Simulation summary

the protolysis transition state (SnCl₄ + HN(CH₃)₂ → Sn(N(CH₃)₂)Cl₃ + HCl, gas phase) (along the singlet reaction coordinate) was studied in ωB97X-D3(BJ), where its Sn···Cl separation in the bond undergoing cleavage equals 3.49 Å, its Mayer bond order (MBO) of the Sn–Cl bond being broken equals 0.12, its H···N separation in the bond undergoing cleavage equals 1.47 Å, its Mayer bond order (MBO) of the H–N bond being broken equals 0.20, its r(Sn–N) for the bond being formed equals 2.04 Å and its MBO(Sn···N) for the bond being formed equals 0.81.
An Ir substitutional on Al (Ir_Al) in α-aluminum oxide (R3̄c) (charge +3, spin 3/2, about C3 symmetry, nucleus: O with 4 Al at 1.83 to 2.03 Å, 3.48 Å from the atom with the most spin, mean of 3 alike) was studied in DD-PBE0 on HSE06 geometries, where its isotropic hyperfine parameter a for ¹⁷O equals -1.18 MHz, its uniaxial hyperfine constant b of the oxygen-17 nucleus (A∥ = a + 2b) equals -0.93 MHz, its ¹⁷O CQ equals 2.49 MHz and its Voronoi atomic spin population ρ equals 0.014 electrons.
Within ωB97M-V//ωB97X-D3(BJ), gaseous Ir(CO)(thf) (name: carbonyl(tetrahydrofuran)iridium) (remark: not checked against measurements) is found to have an IE_ad of 7.10 eV.
W on Pb's site in rock-salt PbSe (Fm-3m) was studied in HSE06 (remark: a charge may not be stable; a further charge may be stable; this method missed its lab check), where its upper limit of the stable charge-state range equals 4 e.
H₂ adsorbed on Si-terminated RhSi(011) (MnP type, axes b < a < c) carrying 8.8 preadsorbed Cl per nm² (lateral cell area: 1.58 nm²) was studied in rev-vdW-DF2 (remark: this method missed its lab check on clean surfaces), where its surface binding energy of the adsorbate, Eb (negative if bound) equals -0.14 eV.
Within r2SCAN-D4/SMD//B3LYP-D4, the aqueous cleavage of the B-O bond of BF2-OSi(OH)3 (a cluster model of borosilicate glass) by two HF (3 further explicit waters, etchant at 1 mol/L, its parts already together, associative path) (remark: this method missed its lab check; the change with temperature is unreliable; rough, as its top isn't a saddle) is found to have a per-bond log10 TST rate (rate in s⁻¹) for 1 M preassociated etchant at T = 80 °C of 0.9.
S on O's site next to a vacancy of Zn in wurtzite ZnO (P63mc) (in its lowest form at each charge) was studied in DD-r2SCAN (remark: not checked against measurements), where its relaxation volume for q = +1, EF at the VBM equals 7.7 Å3, its V_rel (q = +1, EF = CBM) equals 10.2 Å3, its sensitivity of the defect formation energy to biaxial tensile strain in the (001) plane, charge state +1, electron chemical potential at the VBM equals -96 meV/%, its dE_f/dε for uniaxial stress ∥ [100] (ε > 0 in tension, q = +1, EF = E_VBM, min. over orientations) equals -54 meV/% and its maximum strain derivative of the defect formation energy over orientations, uniaxial tension along [100], charge state +1, Fermi level at the VBM equals 10 meV/%.
Within RPBE, N diffusion along the coincidence interface of Ru(0001) with Si-terminated 3C-SiC(111) (4:3 coincidence cell, rotation angle 30°, SiC strained by 1.4% and 1.4%) (remark: the same calculation in r2SCAN missed its lab check; an idealized interface) is found to have a migration activation energy Em of the N interstitial along [21̄1̄0] of 1.69 eV and a migration activation energy Em of the N interstitial along [011̄0] of 1.69 eV.